Crystal & Symmetry & System & Theory & Remark & Result \\
\hline
Rh3Ga & Pmmn & (100) surface, 8.7 Å film & r²SCAN & - & mean nearest-neighbour distance 2.639 angstrom; film thickness t from the outermost nuclear positions 6.628 angstrom; minimum nearest-neighbour distance 2.628 angstrom \\
PtN2 & Pa-3 & - & PBEsol & - & m$_e$* 0.70 m₀ \\
AlGa$_4$CuTe$_8$ & No. 111 & - & HSE06 & - & calculated max. energy gap near E$_F$ 1.015 eV; calculated electronic gap between occupied and empty levels 1.015 eV \\
Sn$_3$Pt$_2$IrRu$_3$Ti$_3$ & No. 44 & - & LDA & doubtful: it includes the strain energy of another functional's geometry & formation energy per atom -0.6 eV atom⁻¹ \\